Calculations on an O atom (bonded to 2 Ga; 3.40 Å from the defect) at an O vacancy (charge +2; the missing O was bonded to 1 In and 2 Ga; nearest metals Ga at 1.6 Å, Ga at 2.1 Å, In at 2.3 Å, In at 3.3 Å and Zn at 3.6 Å) in amorphous InGaZnO4 (cooled at 270 K/ps) with r2SCAN meta-GGA (remark: such values missed their lab check; a learned potential made the glass; includes a lasting rearrangement of the glass) yield a ¹⁷O NMR quadrupolar coupling parameter C_Q of -4.79 MHz and an asymmetry parameter of the nuclear quadrupole interaction of 0.86.
Calculations on the aqueous equilibrium [Bi(H2O)8]³⁺ ⇌ [Bi(OH)(H2O)5]²⁺ + 2 H2O + H⁺ with PBE0-D3(BJ)/SMD//B3LYP-D4 with 12 explicit outer waters (remark: the same calculation in ωB97M-V/SMD missed its lab check; the method's mean absolute error on like measurements is 2.2 log units) yield a negative base-10 logarithm of the acid dissociation constant at 25 °C of 0.8.
Calculations on the Fe_Si defect in 3C-silicon carbide (F-43m, No. 216) (charge -1, 5 unpaired electrons, no free-carrier scattering, 1e20 defects/cm³) with PBEsol (partly with r2SCAN force constants) + T-matrix and Boltzmann transport (remark: the same calculation in r2SCAN missed its lab check on dopants that give free carriers; leaves out scattering by the defect's spin or reorientation; may not be converged in the phonon mesh) yield a κL (300 K, defect mass perturbation only) of 306 W m-1 K-1.
Calculations on (0001)-oriented wurtzite Al0.75Sc0.25N between short-circuited nitrogen-terminated ZrN(111) electrodes (8 cation planes thick, ordered alloy with zigzag chains of the rarer cation, rock-salt ZrN strained to fit the film, single domain, at the interface that the polarization points toward) with r2SCAN+rVV10 (remark: not checked against measurements; an electrode reconstructed; an interface reacted) yield a number of contacts per unit area between film Al and electrode N atoms of 8.4 per nm², a shortest contact distance between film Al and electrode N atoms of 1.93 Å, a mean contact distance between the film's aluminum and the electrode's nitrogen atoms of 1.93 Å, a number of contacts per unit area between film Sc and electrode N atoms of 2.8 per nm², a shortest contact distance between film Sc and electrode N atoms of 2.12 Å and a mean contact distance between the film's scandium and the electrode's nitrogen atoms of 2.12 Å.